PBEsol run on calcium- and silicon-codoped wurtzite AlN, with 16.7% and 16.7% of cation sites occupied, respectively, (0001) film, -2% epitaxial strain, one Al32Ca8Si8N48 SQS supercell (remark: not checked against measurements) finished: static k value perpendicular to the c-axis at fixed strain = 9.36, clamped static relative permittivity along the c axis = 11.43